DFT results

Task: estimate the rev-vdW-DF2 result for tetragonal iron disilicide (FeSi2) (P4/mmm, tetragonal) (-1.6% biaxial strain in the (001) plane).
Answer: density of states within about 0.2 eV of the Fermi energy 0.387 states/eV per atom, ⟨vF⟩ 2.654 10⁵ m/s, E_strain 7.815 meV/atom and average in-plane stress (tensile positive) -6.433 GPa

Q: What does hybrid DFT (HSE06) give for orthorhombic Fe5Sn intermetallic (Cmmm, orthorhombic) (on the lattice of Fe5Ge)?
A: The density of states within about 0.2 eV of the Fermi energy is 0.342 states/eV per atom, the spin polarisation of the electronic states near the Fermi level is -26.61 % and the maximum local spin moment is 3.054 μ_B.

Q: What does DFT-PBEsol give for ZrNiAuAl (P-3m1)?
A: The density of states within about 0.2 eV of the Fermi energy is 0.496 states/eV per atom, the GH is 69.29 GPa, the Young's modulus E in the Hill approximation is 181.2 GPa, the elastic constant C11 is 259.6 GPa, the elastic constant C12 is 115.9 GPa and the elastic constant C13 is 100.0 GPa.

Task: estimate the BEEF-vdW result for trigonal Ti3Zn2Ga intermetallic (P-3m1, trigonal).
Answer: density of states within about 0.2 eV of the Fermi energy 0.937 states/eV per atom

Q: What does SCAN+rVV10 give for rhombohedral In4BSb5 (R3m, rhombohedral)?
A: The density of states within about 0.2 eV of the Fermi energy is 0.084 states/eV per atom.

Task: estimate the DFT (r2SCAN) result for rhombohedral silver indium selenide (AgInSe2) (R-3m, rhombohedral).
Answer: density of states within about 0.2 eV of the Fermi energy 0.217 states/eV per atom and ⟨vF⟩ 3.479 10⁵ m/s

Q: What does DFT (LDA) give for hexagonal manganese(II) oxide (MnO) (P6_3mc, hexagonal) (remark: not the ground state)?
A: The density of states within about 0.2 eV of the Fermi energy is 0.538 states/eV per atom, the spin polarisation of the electronic states near the Fermi level is -26.73 % and the maximum local spin moment is 4.318 μ_B.
Experimentally, MnO (Fm-3m) has an ordered moment of 5 μB (for Mn, neutron diffraction).

Q: What does DFT-PBEsol give for cubic Dy2CuAu intermetallic (Fm-3m, cubic) (+4.5% shear strain between [110] and [001])?
A: The density of states within about 0.2 eV of the Fermi energy is 3.933 states/eV per atom, the ⟨vF⟩ is 0.875 10⁵ m/s, the spin polarisation of the electronic states near the Fermi level is -85.73 %, the maximum local spin moment is 4.654 μ_B, the E_strain is -48.13 meV/atom and the tangential stress is 1.527 GPa.